Calculated properties

| crystal | system | theory | remark | binding energy E_b of the hafnium 4f7/2 level with respect to the vacuum level of the surface without adsorbates (calibrated to one measured line) [eV] |
|---|---|---|---|---|
| bare monoclinic-phase HfO2 (-111) substrate | surface Hf atom (bonded to 5 O, and to O of the adsorbate; 1.1 Å below the adsorbate-free surface's top heavy atom) beside intact adsorbed EtCOOH, at a coverage of 0.76/nm² | HSE06 ΔSCF on r2SCAN+rVV10 geometries | its lab check passed, but had no case like this; its calibration, in a metal, may not carry over; at best metastable, as a reacted form is lower; a bond of the surface opens; less sure for a transition metal in a compound | 21.45 |